crystal	space group	system	functional	remark	vertical hole photoionization energy of the defect in charge state 0 [eV]
monoclinic hafnium oxide	No. 14	substitutional boron impurity at the hafnium site (B_Hf), M_tot = 1 μ_B at q = 0, M_tot = 0 μ_B at q = -1	HISS	it has rearranged away from the named sites; the host also self-traps holes; such values missed their lab check	2.93